First-principles data

Within r²SCAN, the Coᵢ defect in tetragonal hafnium silicate in I4₁/amd, No. 141 (remark: this charge state isn't settled) is found to have a distance from the Co atom to its nearest neighbour, O (charge +2) of 1.94 Å.